formula	space group	case	functional	remark	result
MgZnSe2	I-42d	Ni on Mg's site	HSE	-	charge-state transition level (0/-) referenced to the VBM 2.25 eV; charge-state transition level (0/-) under the CBM 0.81 eV
Ca(N3)2	Fddd	(011) surface, ending in N over N, N and Ca, from the bulk band edges	r²SCAN	-	IP 6.82 eV
diamond-cubic Ge	Fd-3m	W on Ge's site	r2SCAN with HSE06 band edges	further charges may be stable	unpaired electron number in the q = 0 state 2
4H-CSi	-	zinc on the carbon site, site 2b at 1/3 2/3 0.44	DD-RSH-CAM	further charges may be stable	charge-state transition level (4+/3+) referenced to the VBM 0.48 eV; charge-state transition level (4+/3+) under the CBM 2.88 eV; charge-state transition level (3+/2+) referenced to the VBM 0.78 eV; charge-state transition level (3+/2+) under the CBM 2.58 eV; charge-state transition level (2+/+) referenced to the VBM 1.09 eV; charge-state transition level (2+/+) under the CBM 2.27 eV
AlO4Sb	I4_1md, no. 109	(110) surface, terminated by 2 O over AlSb, from the bulk band edges	HSE	-	electron affinity (EA) 5.84 eV
β-V2O5	P21/m	Fe on V's site, site 2e at 0.2 0.25 0.4, in equilibrium with the phases into which the crystal would decompose	r2SCAN+rVV10 with HSE06 band edges	further charges may be stable	formation energy at the VBM for charge state +1 1.47 eV; formation energy at the VBM for charge state 0 2.23 eV; formation energy at the VBM for charge state -1 4.02 eV; formation energy at the VBM for charge state -2 6.71 eV; formation energy at the VBM for charge state -3 9.88 eV
In2MoO10Te2	P2_1/c, no. 14	vacant oxygen site, site 4e at 0.39 0.58 1.0, in the growth that favours it most	r2SCAN+rVV10 with HSE06 band edges	further charges may be stable	formation energy at the VBM for charge state +2 -2.99 eV; formation energy at the VBM for charge state +1 -1.04 eV
B4CaS7	Pmn2_1, no. 31	interstitial sulfur, in the growth that favours it most	r2SCAN with HSE06 band edges	-	formation energy at the VBM for charge state +2 1.08 eV; formation energy at the VBM for charge state +1 1.76 eV; formation energy at the VBM for charge state 0 2.93 eV; formation energy at the VBM for charge state -1 6.76 eV; formation energy at the VBM for charge state -2 10.14 eV
GeSU	P4/nmm, no. 129	(100) surface, terminated by GeSU over GeSU	r²SCAN	-	shift of the outer U atoms toward the vacuum, relative to the slab midplane -0.20 Å; shift of the outer Ge atoms toward the vacuum, relative to the slab midplane -0.17 Å; shift of the outer S atoms toward the vacuum, relative to the slab midplane 0.07 Å
zinc-blende ZnSe	F-43m	N on Se's site next to a vacancy of Se	r²SCAN	-	binding energy Eb ((N_{Se}-Va_{Se})^+ formed from N_{Se}^- + Va_{Se}^2+, energy released on pairing) 0.84 eV; binding energy Eb ((N_{Se}-Va_{Se})^- formed from N_{Se}^- + Va_{Se}^0, energy released on pairing) 0.30 eV
Ho2O3	Ia-3	(201) surface, ending in O over Ho, HoO2, 2 O and O	r²SCAN	-	surface energy γ 2.01 J m-2
FeSi-type OsSi	-	(111) surface, terminated by Os over 3 Si and, on the other side, terminated by Si over 3 Os	r²SCAN	-	mean E_surf 2.53 J m-2; mean tensile surface stress averaged over in-plane directions 2.4 N/m